Calculations on Ta₃Mo₃N₄ in #99 (applied [110]–[001] shear of +6.75%) with SevenNet-l3i5 (machine-learned potential) yield an energy relative to the unstrained cell of 15.02 meV/atom and a shear stress of 6.485 GPa. With LDA, we obtain for MgBi₂SnO₆ in #146 a volume of 12.8 Å³/atom. Measurements on Na2O2 (P-62m) find a formation enthalpy of -510.9 kJ/mol (298 K). Calculations on sodium peroxide in #221 with MACE-MPA-0 (machine-learned potential) yield an energy of formation of -0.84 eV/atom. With PET-OMAD-S (machine-learned potential), we obtain for YInN₂ in #129 a volume of 13.5 Å³/atom. With PET-OMat-S (machine-learned potential), we obtain for Li₂GaAlGe₂ in #216 a bulk modulus of 61 GPa. Calculations on zinc-blende ZnO (-1.5% isotropic strain within the (110) plane) with Tersoff (force field) yield a lowest optical phonon at the zone centre (negative if imaginary) of 636.1 cm⁻¹. Calculations on GaAlN₂ in #156 (uniaxial [0001] strain of -0.75%) with PBE yield a calculated band gap of 2.61 eV. With PBE, we obtain for GaY₃N₄ in #215 a lattice constant a of 5.105 Å, a density of 4.899 g/cm³ and a mean distance to the nearest neighbour of 2.139 Å. Calculations on antiperovskite Ca3SnO in Pm-3m with AM05 (remark: without LO-TO splitting) yield a top optical phonon of 292 cm-1. Calculations on Cd₅HgS₃Te₃ in #156 with LDA yield an energy of formation of -0.39 eV/atom. Calculations on TiVSi₄ in #38 with PBE yield a volume of 13.8 Å³/atom. With PBEsol, we obtain for HfTi₃O₈ in #8 (-3.6% (001) biaxial strain, out-of-plane dimension fixed) a mean distance to the nearest neighbour of 1.839 Å, a shortest distance from Ti to its first shell of neighbours of 1.726 Å and a longest distance from Ti to its first shell of neighbours of 2.096 Å.